Simulation summary

## gas-phase dissociative ionization e⁻ + HNEtMe → C2H5⁺ + NHMe + 2 e⁻, parent molecule: ethylmethylamine
PBE0-D3(BJ)//ωB97X-D3(BJ) results
thermochemical threshold at 0 K: 11.47 eV

## the gas-phase ion-pair formation e⁻ + HfCl(NMe2)2 → Hf(NMe2)2⁺ + Cl⁻ + e⁻
PBE0-D3(BJ)//ωB97X-D3(BJ) results
remark: not checked against measurements
thermochemical threshold at 0 K: 7.40 eV

## gas-phase electron-impact dissociative ionization e + InCl2(OH) → InCl(OH)⁺ + Cl + 2e
ωB97M-V//ωB97X-D3(BJ) results
remark: not checked against measurements
thermochemical threshold at 0 K: 11.64 eV

## gas-phase dissociative ionization e⁻ + ScCl2(SMe) → ScCl2 + SMe⁺ + 2 e⁻
B2GP-PLYP-D3(BJ)//ωB97X-D3(BJ) results
remark: not checked against measurements
thermochemical threshold at 0 K: 13.01 eV

## gas-phase ion-pair dissociation e⁻ + TaHF2 → TaF2⁺ + H⁻ + e⁻
r2SCAN-D4//ωB97X-D3(BJ) results
remark: not checked against measurements; a ground state's spin is unsure
thermochemical threshold at 0 K: 10.48 eV

## SrBr(g) + e⁻ → Sr(g) + Br⁻(g)
r2SCAN-D4//ωB97X-D3(BJ) results
remark: not checked against measurements
thermochemical threshold at 0 K: 0.70 eV

## gas-phase AlCl⁺ production via e⁻ + AlCl(AsH3) → AlCl⁺ + AsH3 + 2e⁻
CCSD(T)//ωB97X-D3(BJ) results
remark: not checked against measurements
thermochemical threshold at 0 K: 9.29 eV

## gas-phase dissociative ionization e⁻ + ZnMe(nBu) → Zn(nBu) + CH3⁺ + 2 e⁻
B2GP-PLYP-D3(BJ)//ωB97X-D3(BJ) results
remark: not checked against measurements
thermochemical threshold at 0 K: 12.81 eV

## gas-phase electron-impact dissociative ionization SiH2(NCO) + e⁻ → H⁺ + SiH(NCO) + 2e⁻
r2SCAN-D4//ωB97X-D3(BJ) results
remark: not checked against measurements
thermochemical threshold at 0 K: 16.37 eV

## the gas-phase dissociative ionization e⁻ + POF → PF + O⁺ + 2 e⁻
ωB97M-V//ωB97X-D3(BJ) results
remark: not checked against measurements; unsure, as CCSD(T) disagrees
thermochemical threshold at 0 K: 20.94 eV

## the gas-phase ion-pair formation e⁻ + MoO2I → MoO2⁺ + I⁻ + e⁻
r2SCAN-D4//ωB97X-D3(BJ) results
remark: not checked against measurements
thermochemical threshold at 0 K: 8.91 eV

## the gas-phase dissociative electron attachment e⁻ + RuCpCl(CO) → RuCl(CO) + Cp⁻
r2SCAN-D4//ωB97X-D3(BJ) results
remark: not checked against measurements; a ground state's spin is unsure
thermochemical threshold at 0 K: 2.33 eV

## gas-phase dissociative electron attachment e⁻ + SeMeBr → SeBr + CH3⁻
r2SCAN-D4//ωB97X-D3(BJ) results
remark: not checked against measurements
thermochemical threshold at 0 K: 2.48 eV

## gas-phase electron-impact dissociative ionization e + BFCl → BCl⁺ + F + 2e
B2GP-PLYP-D3(BJ)//ωB97X-D3(BJ) results
remark: not checked against measurements
thermochemical threshold at 0 K: 15.21 eV

## the gas-phase dissociative ionization e⁻ + InMeI2 → InI2 + CH3⁺ + 2 e⁻
CCSD(T)//ωB97X-D3(BJ) results
remark: not checked against measurements
thermochemical threshold at 0 K: 12.33 eV

## TaH2⁻ + H dissociation channel of electron attachment to an isolated TaH3 molecule
ωB97M-V//ωB97X-D3(BJ) results
remark: not checked against measurements; a ground state's spin is unsure
thermochemical threshold at 0 K: 2.30 eV

## gas-phase dissociative ionization e⁻ + SiH3(SiMe3) → SiH3 + SiMe3⁺ + 2 e⁻
ωB97M-V//ωB97X-D3(BJ) results
remark: not checked against measurements
thermochemical threshold at 0 K: 9.46 eV

## gas-phase dissociative electron attachment e⁻ + RuCp(SiH3)(CO)2 → RuCp(CO)2 + SiH3⁻
B2GP-PLYP-D3(BJ)//ωB97X-D3(BJ) results
remark: not checked against measurements
thermochemical threshold at 0 K: 2.11 eV

## gas-phase dissociative electron attachment e⁻ + ZnEt(CF3) → ZnEt + CF3⁻
ωB97M-V//ωB97X-D3(BJ) results
remark: not checked against measurements
thermochemical threshold at 0 K: 1.40 eV

## gas-phase dissociative electron attachment e⁻ + GeMeCl → GeMe + Cl⁻
PBE0-D3(BJ)//ωB97X-D3(BJ) results
remark: not checked against measurements
thermochemical threshold at 0 K: 0.64 eV

## gas-phase dissociative electron attachment e⁻ + ZnCl(hfac) → Zn(hfac)⁻ + Cl, hfac: hexafluoroacetylacetonato
ωB97M-V//ωB97X-D3(BJ) results
remark: not checked against measurements
thermochemical threshold at 0 K: 2.05 eV

## the gas-phase ion-pair formation e⁻ + BMe2(OSiH3) → BMe(OSiH3)⁺ + CH3⁻ + e⁻
ωB97M-V//ωB97X-D3(BJ) results
remark: not checked against measurements
thermochemical threshold at 0 K: 9.77 eV

## gas-phase electron-impact dissociative ionization IrOCl + e⁻ → Cl⁺ + IrO + 2e⁻
B2GP-PLYP-D3(BJ)//ωB97X-D3(BJ) results
remark: not checked against measurements; a ground state's spin is unsure
thermochemical threshold at 0 K: 17.14 eV

## the gas-phase dissociative electron attachment e⁻ + RhHCl → RhCl⁻ + H
CCSD(T)//ωB97X-D3(BJ) results
remark: not checked against measurements
thermochemical threshold at 0 K: 1.02 eV

## the gas-phase dissociative ionization e⁻ + GaF3(NCMe) → GaF3 + MeCN⁺ + 2 e⁻, NCMe: acetonitrile
r2SCAN-D4//ωB97X-D3(BJ) results
remark: not checked against measurements
thermochemical threshold at 0 K: 12.88 eV

## gas-phase dissociative ionization e⁻ + Ga(tBu)2 → Ga(tBu) + tBu⁺ + 2 e⁻
B2GP-PLYP-D3(BJ)//ωB97X-D3(BJ) results
remark: not checked against measurements
thermochemical threshold at 0 K: 7.73 eV

## gas-phase dissociative electron attachment e⁻ + AlF3(NCMe) → AlF3⁻ + MeCN, NCMe: acetonitrile
B2GP-PLYP-D3(BJ)//ωB97X-D3(BJ) results
remark: not checked against measurements
thermochemical threshold at 0 K: 0.44 eV

## gas-phase dissociative electron attachment e⁻ + AlHMe2 → AlMe2 + H⁻
ωB97M-V//ωB97X-D3(BJ) results
remark: not checked against measurements
thermochemical threshold at 0 K: 2.93 eV

## electron-induced dipolar dissociation of gaseous AlCl(OH) into AlCl⁺ and OH⁻
B2GP-PLYP-D3(BJ)//ωB97X-D3(BJ) results
remark: not checked against measurements
thermochemical threshold at 0 K: 10.82 eV

## CoCl(AsH3)⁻ + Cl dissociation channel of electron attachment to an isolated CoCl2(AsH3) molecule
B2GP-PLYP-D3(BJ)//ωB97X-D3(BJ) results
remark: not checked against measurements; a ground state's spin is unsure; an electronic state is unsure
thermochemical threshold at 0 K: 2.96 eV

## dissociative electron attachment to gas-phase Mg(NH2)2 producing Mg(NH2)⁻ and NH2
r2SCAN-D4//ωB97X-D3(BJ) results
remark: not checked against measurements
thermochemical threshold at 0 K: 2.43 eV

## gas-phase dissociative ionization e⁻ + W(CO)4(SMe2) → W(CO)3(SMe2) + CO⁺ + 2 e⁻
PBE0-D3(BJ)//ωB97X-D3(BJ) results
remark: not checked against measurements
thermochemical threshold at 0 K: 16.09 eV